crystal; case; functional; remark; result
OH-terminated monoclinic HfO2(-111) (2.3 terminal and 2.3 bridging OH nm⁻²); "HfCl4 adsorbed on a full inhibitor layer of (dimethylamino)trimethylsilane (bound by SiMe3(NMe2) + H* → SiC3H9* + C2H7N; 3.1 per nm²), 1.31 nm² cell"; rev-vdW-DF2//r²SCAN+rVV10; not checked against measurements; molecular adsorption energy (negative if bound) -0.28 eV
bare TiN(100) slab; "reaction Cu(dmap)2 → Cu(dmap)* + dmap* (Cu(dmap)2 = bis(1-dimethylamino-2-propoxo)copper) at a full inhibitor layer of aniline (bound by aniline → C6H6N* + ½ H2; 4.5 per nm²), 1.78 nm² cell"; optB88-vdW//r²SCAN+rVV10; "not checked against measurements; a surface atom is drawn up, over an unknown barrier; from a constrained structure, not a true saddle; its electronic state is in doubt"; activation barrier (from the adsorbed state) 4.69 eV
methylated amorphous SiO2 (a model of SiOCH), with 2.8 Si-CH3 and 1.4 OH per nm², carrying the product of O-H* + Ru(dmpd)2 → O-Ru(dmpd)* + Hdmpd; H2 adsorbed, 1.45 nm² cell; transition-state theory on r²SCAN+rVV10; "not checked against measurements; one patch of a glass that a learned potential made; the precursor's own reaction is doubtful; the slab may have a lower form"; "Arrhenius activation energy of molecular desorption (250 °C) 0.44 eV; log10 of the prefactor of molecular desorption in s⁻¹ (250 °C) 15.3; log10 of the rate constant of molecular desorption in s⁻¹ (150 °C) 10.2; log10 of the rate constant of molecular desorption in s⁻¹ (250 °C) 11.2; log10 of the rate constant of molecular desorption in s⁻¹ (350 °C) 11.8; log10 of the rate constant of molecular desorption in s⁻¹ (450 °C) 12.3"